Task: estimate the MACE-MPA-0 (machine-learned potential) result for NbWVSi<sub>6</sub> [Fmm2].
Answer: bulk modulus 225 GPa